Simulation summary

Q: What does r2SCAN give for trigonal OsCrCsO$_{6}$ (space group No. 149)?
A: The enthalpy of formation is -1.59 eV per atom.